DFT results

Calculations on the reaction Ga(Me2amd)* + 2 F* → Ga vacancy + GaF2(Me2amd)(g) (Me2amd = N,N'-dimethylacetamidinate) at a top Ga atom (originally bonded to 5 F) on 5-coordinated surface site of GaF3 (01-12) (2.01 nm² supercell) with ωB97M-V//r2SCAN+rVV10 (remark: not checked against measurements) yield an E_des(etch product) of 5.44 eV. With PBEsol on r2SCAN geometries, we obtain for substitutional Ru (Ru_Ta) in tetragonal tantalum in P42/mnm, No. 136 (most favorable crystallographically distinct site) (remark: not checked against measurements) a heat of solution of Ru from bulk ruthenium of -0.95 eV.